Calculated properties

r²SCAN+rVV10 predicts that α-tin selenide (+2.25% shear strain between [010] and [001]) has a hole mass (harmonic mean over directions) of 0.314 m_e, an energy relative to the unstrained cell of 1.487 meV/atom and a shear stress of 0.773 GPa. Measurements on unstrained SnSe (orthorhombic, distorted NaCl, Pnma) find a hole mass of 0.15 m_e.
HSE06+D3 gives Rn in Im$\bar{3}$m a lattice constant a of 5.357 Å, a density of 4.796 g/cm³, a mean distance to the nearest neighbour of 4.639 Å, a shortest distance from Rn to its first shell of neighbours of 4.639 Å and a longest distance from Rn to its first shell of neighbours of 4.639 Å.
GGA-PBEsol gives Ta3WAl12 in Immm (+1% biaxial strain in the (001) plane) a volume of 15.7 Å³/atom.
vdW-DF-cx gives PoPBr in P3m1 (remark: without LO-TO splitting) a top optical phonon of 309 cm-1.
GGA-PBEsol gives TaCoSi in P-42m a volume of 14.8 Å³/atom.
HSE gives SrCd$_{5}$ in F$\bar{4}$3m a volume of 26.0 Å³/atom.
r²SCAN predicts that CsCl-type scandium arsenide in Pm$\bar{3}$m has an energy of formation of -1.01 eV/atom. Experimentally, ScAs (Fm-3m) has a formation enthalpy of -268 kJ/mol (298 K).
r²SCAN+rVV10 gives C$_{12}$H$_{12}$N$_{2}$Te$_{2}$ in P$\bar{1}$ (+3% uniaxial strain along [001]) a hole mass (harmonic mean over directions) of 1.360 m_e, an energy relative to the unstrained cell of 0.280 meV/atom and a uniaxial stress, positive in tension of 0.285 GPa.
HSE predicts that WInCl$_{6}$ in F$\bar{4}$3m has a density of states within about 0.2 eV of the Fermi level of 0.974 states/eV per atom.
PET-MAD-S 1.6 (machine-learned potential) gives Cu$_{4}$In$_{3}$Bi in C2/c an energy of formation of 0.04 eV/atom.
PBEsol+DMFT gives MnPt$_{3}$Ni$_{4}$ in P4/mmm (+1% biaxial strain in the (001) plane) (remark: not the ground state) a calculated band gap of 0.00 eV.
r²SCAN+rVV10 predicts that Mo2VReS8 in Imm2 ((010) biaxial strain, ε = -2.4%) has a mean electron mass of 0.64 m_e.
GGA-PBEsol predicts that rock-salt yttrium nitride has a longitudinal speed of sound in a polycrystal of 7.574 km/s, a transverse speed of sound in a polycrystal of 4.642 km/s and an elastic Debye temperature of 628.5 K.
TASK predicts that InAl$_{5}$SbAs$_{5}$ in P3m1 has a median energy of the optical transitions of 5.485 eV.
PET-OMat-S (machine-learned potential) predicts that Fe$_{14}$CoCd in Cmmm (remark: without LO-TO splitting) has a top optical phonon of 347 cm-1.
HSE predicts that Sc$_{5}$GeSeS$_{4}$ in C2/m (+3.6% biaxial strain in the (010) plane) has a density of states within about 0.4 eV of the Fermi level of 0.200 states/eV per atom, an energy relative to the unstrained cell of 27.50 meV/atom and a mean in-plane stress, positive in tension of 5.558 GPa.
HSE12s gives Ti$_{3}$Sn in Pm$\bar{3}$m a calculated band gap of 0.00 eV.
HSE predicts that Sr$_{3}$Al$_{3}$Si$_{2}$SbO$_{14}$ in P321 (+1.5% biaxial strain in the (0001) plane) has a calculated band gap of 5.87 eV.
HSEsol gives wurtzite-derived beryllium silicon nitride a calculated smallest direct gap of 6.550 eV.
PET-OMAD-S (machine-learned potential) gives TiAl$_{3}$Cu$_{12}$ in Fmm2 (+1% uniaxial strain along [100], other dimensions held) an energy relative to the unstrained cell of 0.911 meV/atom and a uniaxial stress, positive in tension of 2.391 GPa.
PET-OMat-S+D3(BJ) (machine-learned potential) predicts that In$_{7}$GaSb$_{5}$As$_{3}$ in P3m1 has a lowest optical phonon at the zone centre (negative if imaginary) of 14.21 cm⁻¹.
SevenNet-l3i5 (machine-learned potential) predicts that RuGaCl$_{6}$ in R$\bar{3}$ has a lowest optical phonon at the zone centre (negative if imaginary) of 79.00 cm⁻¹.
EAM (force field) predicts that TiCo4Pt3 in I4/mmm (at 9 GPa) has a volume of 12.6 Å³/atom.
r²SCANh gives Ta$_{2}$VO$_{6}$ in P4$_{2}$/mnm (+3% biaxial strain in the (001) plane) (remark: not the ground state) an onset of strong absorption (10 per μm) of 1.911 eV, a reflectance at 589 nm of 23.89 %, a refractive index at 589 nm of 2.732, an extinction coefficient at 589 nm of 0.656, a refractive index at 193 nm of 2.383 and an extinction coefficient at 193 nm of 1.181.
PET-OMAD-S (machine-learned potential) gives La$_{2}$Cu$_{2}$Au$_{3}$ in C2/m (at 2 GPa) a volume of 19.7 Å³/atom.
GGA-PBEsol predicts that NdNi4Cu in Cmmm (constrained to the NdNi4Si lattice) has a net moment of 0.41 μB/atom.
rVV10 predicts that C$_{5}$H$_{4}$Br$_{2}$OS$_{2}$ in C2/c (at 2 GPa) (remark: without LO-TO splitting) has a top optical phonon of 3129 cm-1.
LDA gives Mg$_{2}$ZnO$_{3}$ in P2$_{1}$/m a hole mass (harmonic mean over directions) of 1.320 m_e.
GGA-PBEsol gives BaCoBi$_{2}$ in Cmcm (spins alternating (001) planes) a density of states within about 0.4 eV of the Fermi level of 0.773 states/eV per atom, a largest spin moment on one atom of 0.000 μB and an energy relative to the ferromagnetic start of 6.41 meV per Co atom.
r²SCAN predicts that KLiSn$_{4}$I$_{10}$ in I422 (remark: doubtful) has a mean electron mass of 0.30 m_e.
r²SCAN gives Nb4InSnC2 in P-6m2 a volume of 15.9 Å³/atom.
SevenNet-0 (machine-learned potential) predicts that Al$_{3}$SbAs$_{2}$ in P$\bar{3}$m1 (P3m1 order with 17% unlike pairs) has an energy of formation of -0.15 eV/atom.